According to DFT (PBEsol), Hf2ScN [P6_3/mmc] (-2.4% uniaxial strain along [11-20]) has a mean atomic volume of 17 Å^3/atom.
According to DFT (PBEsol), Li4HF3 [Pm-3m] (+2.25% shear strain between [110] and [001]) (remark: without LO-TO splitting) has a highest phonon wavenumber at q = 0 (without LO–TO splitting) of 949 cm⁻¹.
At the LC-ωPBE level, Al2PSb [R3m] (+1.2% biaxial strain in the (0001) plane) shows a calculated minimum direct band gap of 5.518 eV.
According to DFT (PBEsol), La2PTe [P4/mmm] has a softest optical mode frequency at q = 0 (negative if unstable) of 64.68 cm⁻¹, a phonon-limited basal-plane resistivity at 300 K of 20.42 micro-ohm cm, a phonon-induced electrical resistivity in the c direction at 300 K of 24.12 micro-ohm cm, a dimensionless electron–phonon coupling λel-ph of 0.263 and an electronic mean free path ℓ at 300 K of 9.759 nm.
According to r2SCAN+D3(BJ), Cs2GeF2Cl4 [I4/mmm] (at 3 GPa) has a mean atomic volume of 24 Å^3/atom.
At the DFT (PBEsol) level, ZrNi2Cu3 [P6/mmm] shows an incompressibility of 176 GPa.
At the DFT (PBEsol) level, BaAuSi [Pmma] shows a room-temperature resistivity of 32 micro-ohm cm.
At the r2SCAN meta-GGA level, RaMgPH [P3m1] (+1% biaxial strain in the (0001) plane) shows a softest optical mode frequency at q = 0 (negative if unstable) of 119.5 cm⁻¹, an orientationally averaged electronic relative permittivity εr,∞ of 6.705, a directionally averaged long-wavelength refractive index of 2.589 and a birefringence (ne − no) of -0.085.